Simulation summary

MACE-MPA-0 (machine-learned potential) predicts that a $\mathrm{Br_{S}}$ center (4-fold site) in V$_4$AlS$_8$ (F-43m) (1 of 16 replaced) has a ΔE$_{sub}$ of 0.12 eV.

r2SCAN+rVV10 predicts that Mg$_2$Cd$_2$S$_3$Te (R3m) (remark: doubtful: it includes the strain energy of another functional's geometry) has a formation energy of -1.06 eV per atom.

LDA gives ordered Sr$_{2.5}$Ca$_{0.5}$Zn$_2$(110) surface (P4/mmm) (10.9 Å slab) a density of states within about 0.2 eV of the Fermi energy of 0.826 states/eV per atom.

PET-MAD-S 1.6 (machine-learned potential) predicts that HfZrTi$_2$N$_4$(110) surface (P4mm) (11.0 Å slab) has a surface formation energy of 1.32 J/m².